Simulation summary

* amorphous InGaZnO4 (cooled at 270 K/ps), Zn atom (bonded to 4 O; 3.36 Å from the defect) at an O vacancy holding two H (charge 0; as two H on metals; the missing O was bonded to 1 In, 1 Ga and 2 Zn; nearest metals Ga at 1.9 Å, Zn at 2.1 Å, Zn at 3.1 Å, In at 3.3 Å and In at 3.4 Å): LAK on r2SCAN geometries (remark: such values missed their lab check; a learned potential made the glass; includes a lasting rearrangement of the glass) nuclear quadrupole coupling constant C_Q of ⁶⁷Zn 25.4 MHz
* amorphous Ga-Zn oxide (Ga:Zn = 1:2), Zn atom (bonded to 4 O; 3.75 Å from the defect) at an O vacancy (charge 0; the missing O was bonded to 1 Ga and 2 Zn; nearest metals Zn at 1.4 Å, Ga at 1.5 Å, Zn at 2.2 Å, Ga at 3.2 Å and Ga at 3.5 Å): LAK on r2SCAN geometries (remark: such values missed their lab check; a learned potential made the glass; the sign means little, as η is near 1) nuclear quadrupole coupling constant C_Q of ⁶⁷Zn -19.5 MHz
* a-GaZnO (Ga:Zn = 1:5), Zn atom (with a share of the trapped electrons; neighbours O at 1.95 and 1.96 Å; H at 2.00 Å; nearest metal Zn at 2.46 Å; 1.44 Å from the defect) at an O vacancy holding one H (charge -1; as H on metal; the missing O was bonded to 4 Zn; nearest metals Zn at 1.4 Å, Zn at 1.6 Å, Zn at 1.8 Å, Zn at 2.2 Å and Zn at 3.6 Å): r2SCAN meta-GGA (remark: such values missed their lab check; a learned potential made the glass; metals trap two of the electrons, and in HSE06 such forms are almost never as stable as charge +1) nuclear quadrupole coupling constant C_Q of ⁶⁷Zn 29.7 MHz, EFG asymmetry parameter η 0.56
* a-InZnO (In:Zn = 1:3), Zn atom (bonded to 4 O; 3.49 Å from the defect) at interstitial H (charge -1; as a hydroxyl; nearest metals In at 2.4 Å, Zn at 2.5 Å, Zn at 2.6 Å, Zn at 2.8 Å and Zn at 2.9 Å): HSE06 on r2SCAN geometries (remark: such values missed their lab check; a learned potential made the glass; it may ionize in a larger cell; metals trap two of the electrons, and in HSE06 such forms are almost never as stable as charge +1; includes a lasting rearrangement of the glass) nuclear quadrupole coupling constant C_Q of ⁶⁷Zn 18.9 MHz
* amorphous indium gallium zinc oxide with an atomic ratio of In:Ga:Zn = 1:3:2, Zn atom (bonded to 4 O at 1.92 to 2.03 Å), defect-free, quenched sample 5: HSE06 on r2SCAN geometries (remark: such values missed their lab check; a learned potential made the glass) nuclear quadrupole coupling constant C_Q of ⁶⁷Zn 15.6 MHz
* amorphous indium gallium zinc oxide with an atomic ratio of In:Ga:Zn = 1:1:2, Zn atom (bonded to 4 O; 3.29 Å from the defect) at interstitial H (charge +1; as a hydroxyl; nearest metals Zn at 2.3 Å, In at 2.6 Å, In at 2.8 Å, Ga at 2.8 Å and Zn at 3.3 Å): LAK on r2SCAN geometries (remark: such values missed their lab check; a learned potential made the glass) nuclear quadrupole coupling constant C_Q of ⁶⁷Zn 20.9 MHz
* amorphous indium gallium zinc oxide with an atomic ratio of In:Ga:Zn = 2:1:2, Zn atom (bonded to 4 O at 1.90 to 2.04 Å), defect-free, quenched sample 3: r2SCAN with semicore states (remark: such values missed their lab check; a learned potential made the glass) nuclear quadrupole coupling constant C_Q of ⁶⁷Zn -18.3 MHz